Simulation summary

Calculations on HfZr4Zn [P4/mmm, No. 123] (biaxial ε_∥ = -1.5%, (100) plane) with vdW-DF-cx yield a computed electronic band gap of 0.00 eV.

Calculations on niobium ditelluride [P63/mmc, No. 194] with rev-vdW-DF2 yield a computed electronic band gap of 0.00 eV. In experiments on NbTe2 (phase not stated), the band gap is 0 eV (metallic, no gap).

With HSEsol, we obtain for CaLaAuZn [F-43m] a computed electronic band gap of 0.00 eV.

With SCAN+rVV10, we obtain for V3NbRu2 [P4/mmm] a computed electronic band gap of 0.00 eV.

With vdW-DF-cx, we obtain for vanadium tetrafluoride [P21/c, No. 14] (ferromagnetic (001) sheets with alternating magnetization) a computed electronic band gap of 0.68 eV.

Calculations on trirutile-type lithium hexafluorotitanate (pressure: 3 GPa) with PBEsol yield a computed electronic band gap of 4.56 eV.

With r2SCAN, we obtain for FePt4Pd [P4/mmm, No. 123] (parallel spins) a computed electronic band gap of 0.00 eV.

With PBEsol, we obtain for TaNb3Ni8Cu4 [Fmm2, No. 42] (pressure: 2.5 GPa) a computed electronic band gap of 0.00 eV.